Pb2TiO4 [Imm2, no. 44] by vdW-DF-cx -> formation energy -2.02 eV per atom
SrN2 [I4/mmm] by DFT-PBE -> formation energy -0.47 eV per atom
SiS2 [P21/c] by HSE06+D3 -> formation energy -0.75 eV per atom; vs measured: SiS2 (Ibam): formation enthalpy = -250.6 kJ/mol, or -0.8658 eV/atom (298 K)
CaAg3Si2 [P6/mmm, no. 191] by DFT-r2SCAN -> formation energy -0.01 eV per atom
Fe2CuAl5 [Pnnm] by DFT-r2SCAN -> formation energy -0.10 eV per atom
Cr2TaNbO8 [P2] by DFT-r2SCAN -> formation energy -2.73 eV per atom
Ni7O8 [P4/mmm] by r2SCAN+U -> formation energy -1.11 eV per atom
LiCo3Si2 [P-3m1] by DFT-r2SCAN -> formation energy -0.40 eV per atom
chalcopyrite LiAlTe2 by HSEsol -> formation energy -0.84 eV per atom
Ti3Rh [Fm-3m, no. 225] by DFT-PBE -> formation energy -0.37 eV per atom
Cr2V3I12 [C2/m, no. 12] by r2SCAN+rVV10 -> formation energy -0.71 eV per atom
NbNCl [P21/m] by r2SCAN+rVV10 -> formation energy -1.41 eV per atom